Calculated properties

r²SCAN run on Li4Ta3NbO12 (R3), (10-11) surface finished: specific surface energy = 1.28 J m-2
r²SCAN run on magnesium metasilicate perovskite, H_i finished: E_bind (single H interstitial) = -4.47 eV, relaxation volume of one H interstitial = 4.0 Å³, change in the cell's net magnetic moment due to a single hydrogen interstitial = 1 Bohr magnetons
r2SCAN+rVV10 run on orthorhombic Mg3GeS4 (Cmmm) finished: crystal density = 3.13 g/cm³, signed distance to the hull of all other phases (positive above) = 86 meV atom⁻¹, atomization energy per atom = 4.01 eV per atom
r²SCAN run on Mg2CdZn2S5 (I-4m2), (101) surface finished: specific surface energy = 0.66 J m-2
r²SCAN run on trigonal Li3Ag2AuGa6O12 (P-31m), (2-1-12)-oriented surface finished: valence band maximum below the vacuum level = 5.27 eV
HSE06 run on tetragonal Na6HgTe3 (I4/mmm) finished: theoretical E_gap = 1.72 eV
r²SCAN run on cubic La3SnN (Pm-3m), (110)-oriented surface finished: electron work function = 2.26 eV
r2SCAN+D4 run on trigonal Ti2GeTe2 (P-3c1) finished: net magnetic moment μ = 0.00 μB per atom
HSE06+D3 run on monoclinic Cd5(SH)2S3BrCl (Cm) finished: theoretical E_gap = 2.65 eV
r2SCAN+U run on orthorhombic NaV2O4 (Pmmn), element: O finished: O vacancy formation energy E_vac at the surface = 4.78 eV
r²SCAN run on hexagonal W3OsC2 (P-6m2), (20-21)-oriented surface finished: specific surface energy = 3.52 J m-2
r²SCAN run on ThCr2Si2-type SrCo2Si2 finished: B0 = 82 GPa